[ωB97X-D3(BJ)] gaseous SnI3, name: tin triiodide: tin–iodine distance (centre to ligand) = 2.648 Å, min ∠I-Sn-I = 108 °, largest angle subtended at Sn by two I atoms = 109 °
[r2SCAN] amorphous phase of InGaZnO4 (3 K/ps quench), O atom (bonded to 1 In and 2 Ga; 3.25 Å from the defect) at an O vacancy (charge 0; the missing O was bonded to 2 In and 1 Zn; nearest metals Zn at 1.6 Å, In at 1.9 Å, In at 1.9 Å, Ga at 3.3 Å and Zn at 3.6 Å) (remark: not checked against measurements; a learned potential made the glass; with the core hole its sign may differ): initial-state oxygen 1s core-electron binding energy minus its mean value in the film without defects = -0.22 eV, initial-state oxygen 1s core-electron binding energy minus that of the same atom without the defect = 0.05 eV
[r2SCAN] HfO2 (space group Pca21), Ir on Hf's site (remark: the spin is unsure): on-site magnetic moment of Ir in the +2 charge state, integrated over the PAW sphere = 1.53 μB, on-site magnetic moment of Ir in the 0 charge state, integrated over the PAW sphere = 0.70 μB
[PBEsol on HSE06 geometries] 4H-silicon carbide, (F_C–N_C) defect complex, 4H polytype, charge +1, spin 1/2, on the hexagonal site of C and the quasi-cubic site of C, about C1 symmetry (remark: this charge is never the stable one): net unpaired spin on all carbon atoms combined = 0.28 electrons, net unpaired spin on all fluorine atoms combined = 0.05 electrons, net unpaired spin on all nitrogen atoms combined = 0.00 electrons, net unpaired spin on all silicon atoms combined = 0.67 electrons